Simulation summary

r2SCAN gives RbKCdS2 in I-4m2 an electron effective mass of 0.27 m_e. r2SCAN+D3(BJ) gives GaAlInB2N5 in Cm an electron effective mass of 0.37 m_e. LDA gives Mg2InSbO6 in R3 an electron effective mass of 0.32 m_e. r2SCAN gives MgTl2SiSe4 in I-42m an electron effective mass of 0.31 m_e. LDA gives Cs2Ag2ZrS4 in C222 an electron effective mass of 0.35 m_e. r2SCAN+rVV10 predicts that Hf3SSe5 in P3m1 has an electron effective mass of 0.50 m_e. PBEsol predicts that CsRbPb2STe2 in Cm has an electron effective mass of 0.60 m_e. TASK predicts that AgAuAl2O4 in P-6m2 has an electron effective mass of 0.61 m_e. PBEsol gives LiO2Cl in Cmcm an electron effective mass of 1.54 m_e. mTASK gives Cs2Ag2ThS4 in C2/m an electron effective mass of 0.94 m_e. optB88-vdW predicts that Rb2H2SSe in Pm has an electron effective mass of 0.34 m_e. TASK gives RbCsZn2P2 in P-3m1 an electron effective mass of 0.44 m_e. BLYP predicts that Rb2PdF6 in P-3m1 (remark: doubtful) has an electron effective mass of 5.21 m_e. GAM gives Na2ZnSnTe4 in I-4 an electron effective mass of 0.22 m_e. PBEsol gives In3GaTeSe3 in Pm (remark: doubtful: it relaxed to a cell whose proportions differ from the given one's by over 8%) an electron effective mass of 0.24 m_e. r2SCAN+D3(BJ)-ATM gives Li2CaBr4 in C2/m (remark: doubtful) an electron effective mass of 0.86 m_e. r2SCAN predicts that AlB4N3P2 in Imm2 has an electron effective mass of 0.40 m_e. r2SCAN+D3(BJ)-ATM predicts that Mg4BrClI6 in Cm has an electron effective mass of 0.48 m_e. r2SCAN gives MgCdZn4Se6 in Pmm2 an electron effective mass of 0.14 m_e. PBEsol+D3 predicts that Ga2SiSe in I-42d (remark: doubtful) has an electron effective mass of 0.18 m_e. HSE06 predicts that Cu2ZnIn2Se5 in Cm has an electron effective mass of 0.09 m_e. LDA gives BaLaZnNbO6 in P1 (remark: doubtful) an electron effective mass of 1.94 m_e. r2SCAN predicts that NaBa2CsCl6 in R3 has an electron effective mass of 0.47 m_e. rVV10 predicts that NaAlP2Se3S3 in P1 has an electron effective mass of 0.34 m_e.